Computed values

formula, space group, case, functional, result
V2Ru3Zn, "P4/mmm, No. 123", -1.6% uniaxial strain along [001], r2SCAN, density of states within about 0.2 eV of the Fermi energy 0.629 states/eV per atom; E_strained − E_unstrained 2.904 meV atom⁻¹; uniaxial stress (tension positive) -4.367 GPa
Ta2WMo3, P4/mmm, -, LDA+SOC, density of states within about 0.2 eV of the Fermi energy 0.489 states/eV per atom